| formula | space group | case | theory | remark | hole conductivity effective mass (directional harmonic mean) [mₑ] |
|---|---|---|---|---|---|
| triclinic Ba2Cu4Sn2SeS5Te2 | P1 | - | vdW-DF | - | 0.804 |
| monoclinic Cs2BaCd2S4 | C2/m | - | DFT-PBEsol | doubtful | 1.508 |
| orthorhombic Ba3ZrTi2O9 | Pmm2 | (010) biaxial strain, ε_∥ = +3%, ε_⊥ = 0 | DFT (r2SCAN) | doubtful | 1.448 |
| tetragonal CaInAlSe4 | I-4 | (100)-plane biaxial strain: -1% | GLLB-SC | doubtful | 1.412 |